PBEsol run on TiLi in P4/nmm finished: resistivity times mean free path, ρλ (in the basal plane) = 12.97 10⁻¹⁶ Ω m², resistivity times mean free path, ρλ (along c) = 10.91 10⁻¹⁶ Ω m²
GAM run on TaPt2 in I4/mmm, no. 139 finished: resistivity times mean free path, ρλ (in the basal plane) = 13.88 10⁻¹⁶ Ω m², resistivity times mean free path, ρλ (along c) = 17.12 10⁻¹⁶ Ω m²
r²SCAN run on Hf2OSe in R3m, no. 160 finished: resistivity times mean free path, ρλ (in the basal plane) = 13.75 10⁻¹⁶ Ω m², resistivity times mean free path, ρλ (along c) = 21.30 10⁻¹⁶ Ω m²
r²SCAN run on RuIr in P4/nmm, no. 129 finished: resistivity times mean free path, ρλ (in the basal plane) = 3.953 10⁻¹⁶ Ω m², resistivity times mean free path, ρλ (along c) = 4.948 10⁻¹⁶ Ω m²
r²SCAN run on NbZn2Ag in P4/mmm, no. 123 finished: resistivity times mean free path, ρλ (in the basal plane) = 11.14 10⁻¹⁶ Ω m², resistivity times mean free path, ρλ (along c) = 17.98 10⁻¹⁶ Ω m²
PBEsol run on Ba2NiCu in R3m, on the lattice of Ba2PtCu finished: resistivity times mean free path, ρλ (in the basal plane) = 17.28 10⁻¹⁶ Ω m², resistivity times mean free path, ρλ (along c) = 20.88 10⁻¹⁶ Ω m²
PBEsol run on SrMgAu2Ga2 in P-3m1, no. 164 finished: resistivity times mean free path, ρλ (in the basal plane) = 10.93 10⁻¹⁶ Ω m², resistivity times mean free path, ρλ (along c) = 49.58 10⁻¹⁶ Ω m², Poisson's ratio (Hill average) = 0.298, longitudinal speed of sound in a polycrystal = 3.627 km/s, transverse speed of sound in a polycrystal = 1.945 km/s, elastic Debye temperature = 234.6 K
PBEsol run on MgAu3 in I4/mmm, no. 139, at the lattice parameters of TiAu3 finished: resistivity times mean free path, ρλ (in the basal plane) = 9.337 10⁻¹⁶ Ω m², resistivity times mean free path, ρλ (along c) = 8.723 10⁻¹⁶ Ω m²